Calculations on Ca₂RhCu (space group P2₁/m) with r²SCAN yield an interband ε2 (0.5 eV) of 54, an interband ε2 (0.75 eV) of 32, an interband ε2 (1 eV) of 26, an interband ε2 (1.25 eV) of 22, an interband ε2 (1.5 eV) of 18 and an interband ε2 (2 eV) of 13.